Calculated properties

1. cubic VNa3Te4 (space group P-43m): DFT-HSE06 calculated energy band gap 2.00 eV
2. C13H16Ru (space group P-1): vdW-DF3-opt2 (remark: doubtful: the cell isn't fully relaxed) calculated energy band gap 3.14 eV
3. monoclinic HfLi2K2S4 (space group C2/m): AM05 calculated energy band gap 1.47 eV
4. hexagonal TaCsBr3 (space group P63/mmc): r2SCAN+rVV10 calculated energy band gap 0.00 eV